{"formula": "CdI2", "case": "sheet, two layers, turned 180°, I over a deeper I", "xc": "r²SCAN", "calculated energy band gap [eV]": 2.75}
{"formula": "orthorhombic InGaSe2", "sg": "Pmn21, No. 31", "xc": "r²SCAN", "calculated energy band gap [eV]": 1.01}
{"formula": "InGaTe2", "case": "2D slab", "xc": "PBE0+D3(BJ)-ATM", "calculated energy band gap [eV]": 2.77}
{"formula": "HfSe2", "case": "2D slab, bilayer, 180° twist, Se above a hollow site", "xc": "PBE+D3(BJ)", "calculated energy band gap [eV]": 0.51}
{"formula": "monoclinic TaNbTiCN2", "sg": "Pm, No. 6", "case": "1:1 superlattice", "xc": "TPSS", "calculated energy band gap [eV]": 0.00}
{"formula": "MoTe2", "case": "2D slab, bilayer, 180° twist, Te above a hollow site", "xc": "LDA", "calculated energy band gap [eV]": 1.07}
{"formula": "tetragonal MgCdGe2As4", "sg": "I-4, No. 82", "case": "1:1 superlattice", "xc": "HSEsol", "calculated energy band gap [eV]": 0.98}
{"formula": "NbS2", "case": "2D slab, bilayer, one layer rotated by 180°, S directly above Nb", "xc": "r²SCAN", "calculated energy band gap [eV]": 0.00}